Calculations on the surface reaction PH3_ads → PH2_ads + H_ads on single-crystal Rh(111) with optB88-vdW//rev-vdW-DF2 (remark: not checked against measurements) yield a reaction energy E_rxn, non-interacting separate adsorbates of -0.70 eV.